| formula | system | theory | shortest bond from adsorbate Mo to surface Mo [Å] | shortest bond from adsorbate I to surface Mo [Å] | shortest bond from adsorbate O to surface Mo [Å] | longest Mo-I bond length within the adsorbate [Å] | longest Mo-O bond length within the adsorbate [Å] |
|---|---|---|---|---|---|---|---|
| MoO2I2 on C2H5/Mo(110) at a precoverage of 3.6 C2H5/nm² | 1.12 nm² cell | rev-vdW-DF2 | 2.48 | 2.93 | 2.05 | 2.83 | 2.12 |